gas-phase ion-pair process e⁻ + Ir(O2CH)3 → Ir(O2CH)2⁺ + O2CH⁻ + e⁻ by B2GP-PLYP-D3(BJ)//ωB97X-D3(BJ) (remark: not checked against measurements) -> thermochemical threshold at 0 K 8.64 eV